First-principles data

At the PET-MAD-S 1.6 (machine-learned potential) level, Tl2YLaTe3S (space group Pm, monoclinic) shows a bulk modulus of 27 GPa. At the MACE-MPA-0 (machine-learned potential) level, Hg2MgS3 (space group Cc, monoclinic) (+3.6% uniaxial strain along [010]) (remark: without LO-TO splitting) shows a top optical phonon of 305 cm⁻¹.